Calculated properties

At the GFN1-xTB (tight binding) level, orthorhombic ordered W0.75Mo0.25S2 (Imm2, No. 44) (-3% (010) biaxial strain, out-of-plane dimension fixed) (remark: doubtful) shows an electron effective mass m* of 0.83 m_0.
According to GGA-PBEsol, tetragonal Mn1 O6 Sr2 V1 (P4/mmm, No. 123) has a density of states within about 0.2 eV of the Fermi energy of 0.204 states/eV per atom, a DOS spin polarization near E_F of -22.51 % and a highest spin magnetic moment among all atomic sites of 2.595 μ_B.
According to GGA-PBE, cubic Al4 Cd1 O8 Zn1 (F-43m, No. 216) (uniaxial strain ε = +3% along [110]) has an electron effective mass m* of 0.31 m_0.
At the MACE-MPA-0 (machine-learned potential) level, monoclinic C1 N2 Nb1 Zr2 (Pm, No. 6) shows a VRH shear modulus G of 93.65 GPa and a Young's modulus (Voigt–Reuss–Hill average) of 247.4 GPa.
According to GGA-PBE, monoclinic cadmium metastannate (Cm, No. 8) has a mean atomic volume of 14.9 Å³/atom.
According to r²SCAN, tetragonal ordered PbS0.5Se0.5 (P4/nmm, No. 129) (+0.75% equibiaxial strain in (001)) has a strain component in the direction normal to (001) of -0.159 %.
At the PET-OMat-S (machine-learned potential) level, hexagonal Bi1 Ru1 Zr1 (P-62m, No. 189) shows a mean atomic volume of 20.5 Å³/atom.
According to DFT-LDA, cubic calcium titanium oxide (Pm-3m, No. 221) (pressurized to 1.5 GPa) (remark: without LO-TO splitting) has a highest phonon wavenumber at q = 0 (without LO–TO splitting) of 634 cm^-1.